Computed values

Calculations on the (010) surface of ZrVS4 (Pc) (6.0 Å film) with HSE03 yield a CBM depth below vacuum of 5.2 eV.

Calculations on the (11-20) face of Ca3STe2 (P-3m1) (t_film = 8.6 Å) with DFT-LDA yield a CBM depth below vacuum of 2.9 eV.

With r2SCAN+rVV10, we obtain for the (11-20) face of BaOsF6 (R-3m) (t_film = 7.5 Å) a CBM depth below vacuum of 4.8 eV.

Calculations on Te_S (site 4 of 4) in a sheet of Hf3TiS4Se4 (1 in every 12 substituted) with HSE yield a CBM depth below vacuum of 5.1 eV.

With optB86b-vdW, we obtain for a 2D slab of Hf3S2Se3Te (Cm) (1 monolayer) a CBM depth below vacuum of 5.0 eV.

With HISS, we obtain for the (0 1 0) face of In2Ga3AsSb4 (Imm2) (t_film = 4.4 Å) a CBM depth below vacuum of 4.0 eV.

Calculations on a sheet of PtTeSe4 (P-1) (2 layers) with HSE06+D3(BJ) yield a CBM depth below vacuum of 4.6 eV.

Calculations on the (1 0 0) face of MgZn2S2Se (Imm2) (t_film = 11.7 Å) with vdW-DF2 yield a CBM depth below vacuum of 3.7 eV.

Calculations on the (1 0 0) face of BaCaAsF (P4/nmm) (t_film = 9.4 Å) with GGA-PBEsol yield a CBM depth below vacuum of 2.0 eV.

With r²SCAN, we obtain for the (11-20) face of InGa3P3As (R3m) (t_film = 7.9 Å) a CBM depth below vacuum of 4.0 eV.

With r2SCAN+rVV10, we obtain for the (0 1 0) face of In4NP2As (Cm) (t_film = 10.1 Å) a CBM depth below vacuum of 4.5 eV.

Calculations on the (1 0 0) face of Ga3N2P (C2) (t_film = 15.2 Å) with WC yield a CBM depth below vacuum of 4.4 eV.